Calculated properties

PBE0-D3(BJ) gives gaseous Fe(acnac)3 (acnac: 4-methylamino-3-penten-2-onato) (remark: a ground state's spin is unsure) a molecular dipole moment of 2.32 D, a highest occupied molecular orbital (HOMO) energy of -5.28 eV, a computed ΔE_HOMO-LUMO of 4.19 eV, a ZPE of 1220.2 kJ mol⁻¹, an entropy at 298 K and standard pressure of 755 J/(mol K) and a calculated harmonic wavenumber of the strongest IR absorption band of 1580 cm^-1.